| Formula | System | Functional | Remark | log10 of the net rate per site in s⁻¹ at 150 °C, ignoring competing reactions | log10 of the net rate per site in s⁻¹ at 250 °C, ignoring competing reactions | log10 of the net rate per site in s⁻¹ at 350 °C, ignoring competing reactions |
|---|---|---|---|---|---|---|
| amorphous SiO₂ with 4.1×10¹⁴ OH/cm² | reaction O-H* + HfCl4 → O-HfCl3* + HCl at a full inhibitor layer of 2,2,6,6-tetramethyl-3,5-heptanedione (enol) (bound by Hthd + OH* → C11H19O2* + H2O; 1.4 per nm²), A = 1.45 nm², P = 10 Pa | transition-state theory on ωB97M-V//r2SCAN+rVV10 | not checked against measurements; a higher saddle may lie on the way; an unconfirmed saddle; one patch of a glass that a learned potential made; the reference layer relaxed to a lower form; the slab has a lower form; with estimated vibrations | 4.1 | 3.8 | 3.1 |
| bare Ru(0001) surface | reaction [C4H11O3P]* + Ru(chd)(CO)3 → [C4H11O3P]Ru(chd)(CO)2* + CO (Ru(chd)(CO)3 = tricarbonyl(1,3-cyclohexadiene)ruthenium) at a full inhibitor layer of butylphosphonic acid (bound by BuPO3H2 → PC4H10O3* + ½ H2; 5.7 per nm²), A = 1.57 nm², P = 10 Pa | transition-state theory on r2SCAN+rVV10 | not checked against measurements; from a constrained structure, not a true saddle; the final products' energy is unknown; the reference layer relaxed to a lower form; with estimated vibrations | -92.4 | -75.5 | -64.0 |
| amorphous Si₃N₄ surface with 4.3 NH₂ nm⁻² and 4.3 NH nm⁻² | reaction N-H* + Hf(MeCp)2Me2 → N-Hf(MeCp)2Me* + CH4 (Hf(MeCp)2Me2 = dimethylbis(methylcyclopentadienyl)hafnium) at a full inhibitor layer of acetylacetone (enol) (bound by Hacac + NH2* → C5H7O2* + NH3; 3.4 per nm²), A = 1.16 nm², P = 10 Pa | transition-state theory on optB88-vdW//r2SCAN+rVV10 | not checked against measurements; from a constrained structure, not a true saddle; its edge-sharing tetrahedra may be unusually reactive; one patch of a glass that a learned potential made; the final products' energy is unknown; the slab has a lower form; with estimated vibrations | -93.6 | -76.4 | -64.6 |
| amorphous HfO₂ with 6.7×10¹⁴ OH/cm² | reaction O-H* + Ru(tmm)(CO)3 → O-Ru(CO)3(tmm·H)* (Ru(tmm)(CO)3 = tricarbonyl(trimethylenemethane)ruthenium) at a full inhibitor layer of aniline (bound by aniline + OH* → C6H6N* + H2O; 4.2 per nm²), A = 1.19 nm², P = 10 Pa | transition-state theory on rev-vdW-DF2//r2SCAN+rVV10 | not checked against measurements; from a constrained structure, not a true saddle; one patch of a glass that a learned potential made; the final products' energy is unknown; with estimated vibrations | -52.9 | -43.1 | -36.5 |